- ZrSn2S2Se4 (Cm), at 2 GPa: HSE06+D3 longest S–X distance (X = first-shell neighbor) 2.630 Å, volume change -7.467 %
- zirconium molybdenum sulfide ZrMo3S8 (Imm2), (010) plane strained biaxially by +2%: r2SCAN+D3(BJ) longest S–X distance (X = first-shell neighbor) 2.594 Å, ε_⊥ (normal to the (010) plane) -0.726 %
- lanthanum tantalum sulfide La3TaS7 (Cmcm): HSE longest S–X distance (X = first-shell neighbor) 2.889 Å
- C4S6 (P2_1/c), (010) plane strained biaxially by -2%: HSE06+D3 longest S–X distance (X = first-shell neighbor) 1.723 Å, ε_⊥ (normal to the (010) plane) 2.601 %